Computed values

When an O atom (bonded to 3 In and 1 Zn; 3.34 Å from the defect) at interstitial H (charge -1; as a hydroxyl; nearest metals Zn at 2.4 Å, Zn at 2.4 Å, In at 2.6 Å, In at 2.7 Å and Zn at 2.7 Å) in amorphous In-Zn-O with In:Zn = 1:2 is calculated with r2SCAN (remark: not checked against measurements; a learned potential made the glass; it may ionize in a larger cell; metals trap two of the electrons, and in HSE06 such forms are almost never as stable as charge +1; includes a lasting rearrangement of the glass; without the cell's charged background, about 0.2 eV higher per unit of positive charge; with the core hole its sign may differ), the ΔEB(O 1s, initial state) with respect to the pristine-film O average is 0.02 eV and the defect-induced initial-state shift in the O 1s binding energy of the same atom is 0.34 eV. When an O atom (bonded to 2 Ga and 1 Zn; 2.61 Å from the defect) at an O vacancy holding one H (charge +1; as H on metal; the missing O was bonded to 2 Ga and 1 Zn; nearest metals Ga at 1.6 Å, Ga at 2.0 Å, Zn at 2.5 Å, Zn at 3.1 Å and Zn at 3.3 Å) in amorphous Ga-Zn-O with Ga:Zn = 1:1 is calculated with r2SCAN (remark: not checked against measurements; a learned potential made the glass; without the cell's charged background, about 0.2 eV higher per unit of positive charge; with the core hole its sign may differ), the ΔEB(O 1s, initial state) with respect to the pristine-film O average is -0.47 eV and the defect-induced initial-state shift in the O 1s binding energy of the same atom is 0.22 eV. When an O atom (neighbours Ga at 1.78 Å (which has 3 O), Ga at 1.88 Å (5 O), Zn at 1.93 Å (5 O); 2.77 Å from the defect) at an O vacancy holding one H (charge -1; as H on metal; the missing O was bonded to 3 Ga; nearest metals Ga at 1.6 Å, Ga at 1.7 Å, Ga at 2.1 Å, Ga at 3.4 Å and Ga at 3.5 Å) in amorphous In-Ga-Zn-O (In:Ga:Zn = 1:4:1) is calculated with r2SCAN (remark: not checked against measurements; a learned potential made the glass; metals trap two of the electrons, and in HSE06 such forms are almost never as stable as charge +1; without the cell's charged background, about 0.2 eV higher per unit of positive charge; with the core hole its sign may differ), the ΔEB(O 1s, initial state) with respect to the pristine-film O average is -0.96 eV and the defect-induced initial-state shift in the O 1s binding energy of the same atom is -0.46 eV. We ran r2SCAN on an O atom (bonded to 2 Ga; 3.99 Å from the defect) at an O vacancy with one H 3.9 Å away (charge -1; as H on metal; the missing O was bonded to 2 Ga and 2 Zn; the metals nearest to the vacant site are Ga at 1.4 Å, Ga at 1.7 Å, Ga at 2.1 Å, Ga at 3.0 Å and Ga at 3.6 Å) in amorphous Ga-Zn-O with Ga:Zn = 5:1 (remark: not checked against measurements; a learned potential made the glass; metals trap two of the electrons; without the cell's charged background, about 0.2 eV higher per unit of positive charge; with the core hole its sign may differ) and found that its ΔEB(O 1s, initial state) with respect to the pristine-film O average is -0.90 eV and its defect-induced initial-state shift in the O 1s binding energy of the same atom is 0.17 eV. When an O atom (bonded to 2 In and 1 Ga; 3.86 Å from the defect) at an O vacancy (charge +2; the missing O was bonded to 3 In and 1 Ga; nearest metals In at 2.1 Å, In at 2.2 Å, In at 2.6 Å, Ga at 2.6 Å and In at 3.6 Å) in amorphous In-Ga-O with In:Ga = 3:1 is calculated with r2SCAN (remark: not checked against measurements; a learned potential made the glass; without the cell's charged background, about 0.2 eV higher per unit of positive charge; with the core hole its sign may differ), the ΔEB(O 1s, initial state) with respect to the pristine-film O average is 0.28 eV and the defect-induced initial-state shift in the O 1s binding energy of the same atom is 0.01 eV. When an O atom (bonded to 1 Ga and 3 Zn; 3.61 Å from the defect) at interstitial H (charge +1; as a hydroxyl; nearest metals Zn at 2.4 Å, Zn at 2.5 Å, Zn at 2.6 Å, Zn at 2.8 Å and Zn at 2.8 Å) in amorphous Ga-Zn-O with Ga:Zn = 1:5 is calculated with r2SCAN (remark: not checked against measurements; a learned potential made the glass; without the cell's charged background, about 0.2 eV higher per unit of positive charge; with the core hole its sign may differ), the ΔEB(O 1s, initial state) with respect to the pristine-film O average is -0.11 eV and the defect-induced initial-state shift in the O 1s binding energy of the same atom is 0.08 eV. When an O atom (bonded to 3 In; 3.89 Å from the defect) at an O vacancy holding two H (charge 0; as two H on metals; the missing O was bonded to 3 In; nearest metals In at 2.0 Å, In at 2.3 Å, In at 2.5 Å, Zn at 2.9 Å and In at 3.4 Å) in amorphous In-Zn oxide (In:Zn = 5:1) is calculated with r2SCAN (remark: not checked against measurements; a learned potential made the glass; with the core hole its sign may differ), the ΔEB(O 1s, initial state) with respect to the pristine-film O average is 0.20 eV and the defect-induced initial-state shift in the O 1s binding energy of the same atom is 0.07 eV. We ran r2SCAN on an O atom (bonded to 1 In, 1 Ga and 1 Zn; 3.22 Å from the defect) at an O vacancy holding one H (charge -1; as H on metal; the missing O was bonded to 4 In; nearest metals In at 2.1 Å, In at 2.1 Å, In at 2.5 Å, In at 2.6 Å and In at 2.8 Å) in amorphous In-Ga-Zn oxide (In:Ga:Zn = 3:1:1) (remark: not checked against measurements; a learned potential made the glass; it may ionize in a larger cell; metals trap two of the electrons, and in HSE06 such forms are almost never as stable as charge +1; without the cell's charged background, about 0.2 eV higher per unit of positive charge; with the core hole its sign may differ) and found that its ΔEB(O 1s, initial state) with respect to the pristine-film O average is 0.08 eV and its defect-induced initial-state shift in the O 1s binding energy of the same atom is -0.09 eV. We ran r2SCAN on an O atom (bonded to 1 In and 2 Zn; 3.97 Å from the defect) at interstitial H (charge +1; as a hydroxyl; nearest metals In at 2.6 Å, In at 2.6 Å, In at 2.7 Å, Zn at 2.8 Å and Zn at 2.9 Å) in amorphous In-Zn-O with In:Zn = 2:1 (remark: not checked against measurements; a learned potential made the glass; without the cell's charged background, about 0.2 eV higher per unit of positive charge; with the core hole its sign may differ) and found that its ΔEB(O 1s, initial state) with respect to the pristine-film O average is -0.07 eV and its defect-induced initial-state shift in the O 1s binding energy of the same atom is 0.11 eV. We ran r2SCAN on an O atom (bonded to 2 In and 2 Zn; 2.66 Å from the defect) at an O vacancy with one H 3.7 Å away (charge -1; as H on metal; the missing O was bonded to 2 In and 2 Zn; the metals nearest to the vacant site are Zn at 1.8 Å, In at 2.0 Å, Zn at 2.3 Å, In at 2.7 Å and In at 3.4 Å) in amorphous In-Ga-Zn-O (In:Ga:Zn = 5:1:6) (remark: not checked against measurements; a learned potential made the glass; it may ionize in a larger cell; metals trap two of the electrons, and in HSE06 such forms are almost never as stable as charge +1; without the cell's charged background, about 0.2 eV higher per unit of positive charge; with the core hole its sign may differ) and found that its ΔEB(O 1s, initial state) with respect to the pristine-film O average is 0.09 eV and its defect-induced initial-state shift in the O 1s binding energy of the same atom is 0.15 eV. When an O atom (bonded to 3 In; 3.70 Å from the defect) at two interstitial H from a split H2 (charge 0; as one H on metal and a hydroxyl; the metals nearest to either H are Zn at 1.6 Å, Zn at 2.4 Å, Zn at 2.5 Å, In at 2.6 Å and In at 2.7 Å) in amorphous In-Zn-O with In:Zn = 1:5 is calculated with r2SCAN (remark: not checked against measurements; a learned potential made the glass; includes a lasting rearrangement of the glass; with the core hole its sign may differ), the ΔEB(O 1s, initial state) with respect to the pristine-film O average is 0.21 eV and the defect-induced initial-state shift in the O 1s binding energy of the same atom is -0.11 eV. We ran r2SCAN on an O atom (bonded to 2 In and 2 Ga; 3.36 Å from the defect) at an O vacancy (charge +2; the missing O was bonded to 1 In and 2 Ga; nearest metals Ga at 2.4 Å, In at 2.5 Å, Ga at 2.5 Å, In at 3.1 Å and Ga at 3.6 Å) in amorphous In-Ga-O with In:Ga = 1:2 (remark: not checked against measurements; a learned potential made the glass; includes a lasting rearrangement of the glass; without the cell's charged background, about 0.2 eV higher per unit of positive charge; with the core hole its sign may differ) and found that its ΔEB(O 1s, initial state) with respect to the pristine-film O average is 0.71 eV and its defect-induced initial-state shift in the O 1s binding energy of the same atom is 0.15 eV. When an O atom (bonded to 2 Ga and 1 Zn; 3.51 Å from the defect) at an O vacancy (charge 0; the missing O was bonded to 1 Ga and 3 Zn; nearest metals Zn at 1.5 Å, Ga at 1.7 Å, Zn at 2.2 Å, Zn at 2.2 Å and Zn at 3.3 Å) in amorphous Ga-Zn-O with Ga:Zn = 1:2 is calculated with r2SCAN (remark: not checked against measurements; a learned potential made the glass; with the core hole its sign may differ), the ΔEB(O 1s, initial state) with respect to the pristine-film O average is 0.00 eV and the defect-induced initial-state shift in the O 1s binding energy of the same atom is -0.25 eV. We ran r2SCAN on an O atom (bonded to 3 Ga; 2.80 Å from the defect) at interstitial H (charge -1; as H on metal; nearest metals Ga at 1.6 Å, Ga at 1.8 Å, Ga at 2.8 Å, Ga at 2.8 Å and Ga at 3.0 Å) in amorphous Ga2O3 (remark: not checked against measurements; a learned potential made the glass; usually not the lowest form at this charge; includes a lasting rearrangement of the glass; without the cell's charged background, about 0.2 eV higher per unit of positive charge; with the core hole its sign may differ) and found that its ΔEB(O 1s, initial state) with respect to the pristine-film O average is 0.57 eV and its defect-induced initial-state shift in the O 1s binding energy of the same atom is 0.08 eV. When an O atom (bonded to 1 Ga and 2 Zn; 3.34 Å from the defect) at two interstitial H from a split H2 (charge 0; as one H on metal and a hydroxyl; the metals nearest to either H are In at 1.7 Å, Zn at 2.4 Å, Zn at 2.4 Å, In at 2.8 Å and Zn at 3.4 Å) in a-InGaZnO4 (low density, 4.75 g/cc) is calculated with r2SCAN (remark: not checked against measurements; a learned potential made the glass; the structure isn't a minimum in HSE06; with the core hole its sign may differ), the ΔEB(O 1s, initial state) with respect to the pristine-film O average is 0.26 eV and the defect-induced initial-state shift in the O 1s binding energy of the same atom is 0.15 eV. We ran r2SCAN on an O atom (bonded to 3 In and 1 Ga; 3.17 Å from the defect) at an O vacancy (charge 0; the missing O was bonded to 2 In and 1 Ga; nearest metals Ga at 1.5 Å, In at 1.9 Å, In at 2.4 Å, In at 3.2 Å and Ga at 3.3 Å) in amorphous In-Ga-O with In:Ga = 2:1 (remark: not checked against measurements; a learned potential made the glass; with the core hole its sign may differ) and found that its ΔEB(O 1s, initial state) with respect to the pristine-film O average is 0.07 eV and its defect-induced initial-state shift in the O 1s binding energy of the same atom is 0.01 eV. We ran r2SCAN on an O atom (bonded to 3 Ga; 3.54 Å from the defect) at an O vacancy (charge +2; the missing O was bonded to 3 Ga; nearest metals Ga at 1.8 Å, Ga at 1.9 Å, Ga at 3.3 Å, Ga at 3.5 Å and Ga at 3.6 Å) in amorphous In-Ga-O with In:Ga = 1:5 (remark: not checked against measurements; a learned potential made the glass; includes a lasting rearrangement of the glass; without the cell's charged background, about 0.2 eV higher per unit of positive charge; with the core hole its sign may differ) and found that its ΔEB(O 1s, initial state) with respect to the pristine-film O average is 0.33 eV and its defect-induced initial-state shift in the O 1s binding energy of the same atom is 0.03 eV. We ran r2SCAN on an O atom (neighbours Ga at 1.84 Å (which has 4 O), Ga at 1.88 Å (3 O), In at 2.17 Å (6 O); 2.49 Å from the defect) at an O vacancy (charge 0; the missing O was bonded to 1 In and 2 Ga; nearest metals Ga at 1.5 Å, In at 1.6 Å, Ga at 2.6 Å, Ga at 3.3 Å and In at 3.4 Å) in amorphous In-Ga-O with In:Ga = 1:1 (remark: not checked against measurements; a learned potential made the glass; with the core hole its sign may differ) and found that its ΔEB(O 1s, initial state) with respect to the pristine-film O average is -0.03 eV and its defect-induced initial-state shift in the O 1s binding energy of the same atom is 0.34 eV. When an O atom (bonded to 1 Ga and 3 Zn; 3.63 Å from the defect) at an O vacancy (charge 0; the missing O was bonded to 1 Ga and 3 Zn; nearest metals Zn at 1.5 Å, Ga at 2.2 Å, Zn at 2.4 Å, Zn at 2.6 Å and Ga at 3.1 Å) in amorphous In-Ga-Zn oxide (In:Ga:Zn = 1:3:6) is calculated with r2SCAN (remark: not checked against measurements; a learned potential made the glass; it may ionize in a larger cell; with the core hole its sign may differ), the ΔEB(O 1s, initial state) with respect to the pristine-film O average is 0.28 eV and the defect-induced initial-state shift in the O 1s binding energy of the same atom is -0.11 eV. When an O atom (bonded to 2 In and 2 Zn; 2.46 Å from the defect) at an O vacancy with one H 2.2 Å away (charge -1; as H on metal; the missing O was bonded to 1 Ga and 2 Zn; the metals nearest to the vacant site are In at 1.6 Å, In at 1.8 Å, Ga at 2.5 Å, Zn at 2.6 Å and Zn at 3.2 Å) in amorphous In-Ga-Zn-O (In:Ga:Zn = 2:1:3) is calculated with r2SCAN (remark: not checked against measurements; a learned potential made the glass; the structure isn't a minimum in HSE06; metals trap two of the electrons, and in HSE06 such forms are almost never as stable as charge +1; includes a lasting rearrangement of the glass; without the cell's charged background, about 0.2 eV higher per unit of positive charge; with the core hole its sign may differ), the ΔEB(O 1s, initial state) with respect to the pristine-film O average is 0.30 eV and the defect-induced initial-state shift in the O 1s binding energy of the same atom is -0.06 eV. We ran r2SCAN on an O atom (bonded to 2 Ga and 2 Zn; to 2 Ga and 1 Zn without the defect; 3.35 Å from the defect) at interstitial H (charge -1; as a hydroxyl; nearest metals Zn at 2.3 Å, Zn at 2.5 Å, Zn at 2.5 Å, Zn at 2.6 Å and Ga at 2.9 Å) in amorphous In-Ga-Zn-O (In:Ga:Zn = 1:1:4) (remark: not checked against measurements; a learned potential made the glass; it may ionize in a larger cell; metals trap two of the electrons, and in HSE06 such forms are almost never as stable as charge +1; includes a lasting rearrangement of the glass; without the cell's charged background, about 0.2 eV higher per unit of positive charge; with the core hole its sign may differ) and found that its ΔEB(O 1s, initial state) with respect to the pristine-film O average is 0.06 eV and its defect-induced initial-state shift in the O 1s binding energy of the same atom is 0.00 eV. We ran r2SCAN on an O atom (bonded to 2 Ga and 1 Zn; 3.96 Å from the defect) at an O vacancy holding one H (charge +1; as H on metal; the missing O was bonded to 1 In and 2 Ga; nearest metals Ga at 1.6 Å, In at 2.5 Å, Ga at 2.8 Å, Ga at 2.8 Å and In at 3.2 Å) in amorphous In-Ga-Zn oxide (In:Ga:Zn = 2:3:1) (remark: not checked against measurements; a learned potential made the glass; includes a lasting rearrangement of the glass; without the cell's charged background, about 0.2 eV higher per unit of positive charge; with the core hole its sign may differ) and found that its ΔEB(O 1s, initial state) with respect to the pristine-film O average is 0.02 eV and its defect-induced initial-state shift in the O 1s binding energy of the same atom is 0.09 eV. When an O atom (bonded to 2 In and 1 Ga; 1.71 Å from the defect) at interstitial H (charge +1; as a hydroxyl; nearest metals In at 2.4 Å, In at 2.6 Å, Ga at 3.0 Å, In at 3.1 Å and In at 3.3 Å) in amorphous In-Ga-Zn oxide (In:Ga:Zn = 3:2:1) is calculated with r2SCAN (remark: not checked against measurements; a learned potential made the glass; without the cell's charged background, about 0.2 eV higher per unit of positive charge; with the core hole its sign may differ), the ΔEB(O 1s, initial state) with respect to the pristine-film O average is -0.44 eV and the defect-induced initial-state shift in the O 1s binding energy of the same atom is 0.20 eV. When an O atom (bonded to 3 In, 1 Ga and 1 Zn; to 3 In and 1 Ga without the defect; 2.82 Å from the defect) at an O vacancy holding one H (charge -1; as H on metal; the missing O was bonded to 3 In and 1 Zn; nearest metals In at 1.9 Å, Zn at 2.2 Å, In at 2.3 Å, In at 2.5 Å and Ga at 3.2 Å) in amorphous In-Ga-Zn-O (In:Ga:Zn = 4:1:1) is calculated with r2SCAN (remark: not checked against measurements; a learned potential made the glass; it may ionize in a larger cell; metals trap two of the electrons, and in HSE06 such forms are almost never as stable as charge +1; without the cell's charged background, about 0.2 eV higher per unit of positive charge; with the core hole its sign may differ), the ΔEB(O 1s, initial state) with respect to the pristine-film O average is -0.24 eV and the defect-induced initial-state shift in the O 1s binding energy of the same atom is 0.10 eV.